Calculated properties

Within harmonic transition-state theory on RPBE//rev-vdW-DF2, (CH3)3CNH2* → CH3C(CH2)(CH3)NH2* + H* on Ru(0001) at a MeCp precoverage of 1.9 nm⁻² (in-plane cell area 1.59 nm²) (remark: any barrier to entering the layer is left out; may be too fast, as any rise to the separated fragments isn't counted) is found to have a log10 of the reaction probability per collision from the gas (300 °C, if the layer doesn't block it) of -14.4.
the reaction Rh(acac)(cod)* → Rh(cod)* + acac* on Rh(111) precovered with 7.6 O per nm² (1.57 nm² cell, acac: acetylacetonate, cod: 1,5-cyclooctadiene) was studied in harmonic transition-state theory on r2SCAN+rVV10//rev-vdW-DF2 (remark: the same calculation in rev-vdW-DF2 missed its lab check on clean surfaces' barriers; the layer has a lower arrangement that the search missed; the layer rearranges into a higher form than its reference, and a lower one may exist; the search may have missed a lower arrangement of the layer; the slab's lower magnetic state isn't used; may be too fast, as any rise to the separated fragments isn't counted), where its log10 of the reaction probability per collision from the gas (300 °C, if the layer doesn't block it) equals 0.0.
the reaction CH3CH2OH* → CH3CHOH* + H* on Mo(110) precovered with 2.3 acac per nm² (1.75 nm² cell, acac: acetylacetonate) was studied in harmonic transition-state theory on RPBE//rev-vdW-DF2 (remark: the layer has a lower arrangement that the search missed; any barrier to entering the layer is left out), where its log10 of the reaction probability per collision from the gas (300 °C, if the layer doesn't block it) equals -16.9.
Within harmonic transition-state theory on optB88-vdW//rev-vdW-DF2, the reaction Ir(EtCp)(cod)* → Ir(EtCp)* + cod* on Ir(211) precovered with 7.7 NH per nm² (1.82 nm² cell, cod: 1,5-cyclooctadiene) (remark: the same calculation in rev-vdW-DF2 missed its lab check on clean surfaces' barriers; the path may rise further; only an estimate, as no saddle converged; may be too fast, as any rise to the separated fragments isn't counted) is found to have a log10 of the reaction probability per collision from the gas (300 °C, if the layer doesn't block it) of -13.1.
Within harmonic transition-state theory on RPBE//rev-vdW-DF2, the reaction Al(CH3)2Cl* → Al(CH3)Cl* + CH3* on Al-terminated RuAl(100) precovered with 2.5 (EtCp) per nm² (in-plane cell area 1.61 nm²) (remark: the barrier may be too high, as the path starts above the reactants' lowest state; the saddle has no imaginary mode on a rigid slab; the layer rearranges into a higher form than its reference, and a lower one may exist; the search may have missed a lower arrangement of the layer; may be too fast, as any rise to the separated fragments isn't counted) is found to have a log10 of the reaction probability per collision from the gas (300 °C, if the layer doesn't block it) of -26.5.
H transfer to the surface (SiH3CH3* → SiH2CH3* + H*) on the Si-terminated Mo3Si(110) slab with a preadsorbed O layer of 17.0 atoms nm⁻² (in-plane cell area 1.35 nm²) was studied in harmonic transition-state theory on optB88-vdW//rev-vdW-DF2 (remark: the same calculation in rev-vdW-DF2 missed its lab check on clean surfaces' barriers; the layer has a lower arrangement that the search missed; the surface itself rearranges; counts from the reactant's rearranged layer; the top may be too high, as its layer is in a higher form than the reactant's; the search may have missed a lower arrangement of the layer; may include a further rebuilding of the surface), where its log10 of the reaction probability per collision from the gas (300 °C, if the layer doesn't block it) equals -5.1.
Within harmonic transition-state theory on RPBE//rev-vdW-DF2, the reaction Ni(CH2CHCH2)(Cp)* → Ni(Cp)* + CH2CHCH2* on Ni/Si-terminated NiSi(111) precovered with 3.5 CH3 per nm² (in-plane cell area 1.16 nm²) (remark: the layer rearranges into a higher form than its reference, and a lower one may exist; DFT didn't follow the whole path; may be too fast, as any rise to the separated fragments isn't counted) is found to have a log10 of the reaction probability per collision from the gas (300 °C, if the layer doesn't block it) of -15.8.
the reaction Ti(N(CH3)2)2Cl2* → Ti(CH3NCH2)(N(CH3)2)Cl2* + H* on Al-terminated γ-TiAl(110) precovered with 3.7 N(CH3)2 per nm² (1.37 nm² cell) was studied in harmonic transition-state theory on RPBE//rev-vdW-DF2 (remark: may include the slab's own magnetism; the program warned about an electronic state; no saddle was found on the path; may be too fast, as any rise to the separated fragments isn't counted), where its log10 of the reaction probability per collision from the gas (300 °C, if the layer doesn't block it) equals -22.3.
the elementary step Si3H8* → SiH3SiH2* + SiH3* over the Si termination of NbSi2(10-12) in the presence of preadsorbed bromine (6.5 atoms/nm²) (in-plane cell area 1.53 nm²) was studied in harmonic transition-state theory on RPBE//rev-vdW-DF2 (remark: the surface itself rearranges; the layer rearranges into a higher form than its reference, and a lower one may exist; only an estimate, as no saddle converged), where its log10 of the reaction probability per collision from the gas (300 °C, if the layer doesn't block it) equals -40.5.
the dissociation of adsorbed ScI3 into adsorbed ScI2 and I on Al/Sc-terminated Al3Sc(111) with 16.4 preadsorbed Al atoms per nm² (in-plane cell area 1.16 nm²) was studied in harmonic transition-state theory on RPBE//rev-vdW-DF2 (remark: the barrier may be too high, as the path starts above the reactants' lowest state; the saddle has no imaginary mode on a rigid slab; the surface itself rearranges; the saddle is mainly another motion than the bond's breaking; may be too fast, as any rise to the separated fragments isn't counted), where its log10 of the reaction probability per collision from the gas (300 °C) equals 0.0.
Within harmonic transition-state theory on RPBE//rev-vdW-DF2, the reaction SiCl4* → SiCl3* + Cl* on Si-terminated C54-TiSi2(111) precovered with 10.3 Cl per nm² (1.36 nm² cell) (remark: the layer has a lower arrangement that the search missed; the barrier may be too high, as the path starts above the reactants' lowest state; the surface itself rearranges; counts from the reactant's rearranged layer; the top may be too high, as its layer is in a higher form than the reactant's; may include a further rebuilding of the surface; the barrier may be too low, as DFT didn't follow the whole path; may be too fast, as any rise to the separated fragments isn't counted) is found to have a log10 of the reaction probability per collision from the gas (300 °C, if the layer doesn't block it) of -28.6.